We ran r2SCAN ΔSCF on r2SCAN+rVV10 geometries on a surface Re atom (bonded to 9 Re, and to Si of the adsorbate; level with the adsorbate-free surface's top heavy atom; one of 2 alike) beside the adsorbed product of the step SiMe3(NMe2) → SiMe3* + NMe2* on Re(0001) (clean surface) (adsorbate coverage of 0.95 per nm²) (remark: its lab check passed, but had no case like this; the product may have lower forms) and found that its core-level Re 4f7/2 binding energy (from the Fermi level, calibrated to one measured line) is 40.31 eV, its core-level Re 4f7/2 binding-energy shift (relative to the substrate's own line) is -0.13 eV, its initial-state part of the Re 4f7/2 shift (relative to the substrate's own line) is -0.10 eV and its final-state (screening) part of the Re 4f7/2 shift (relative to the substrate's own line) is -0.03 eV.